DFT results

Q: What does DFT-HSE06 give for copper on the gallium site near the interface of a-Al2O3 on a-InGaZnO4 (interface 2, depth 0.5 Å into a-InGaZnO4, 5 oxygen neighbors) (remark: one site in one model; this method missed its lab check)?
A: The A_iso(63Cu) of the atom with the highest spin population, q = -1 is -290.3 MHz.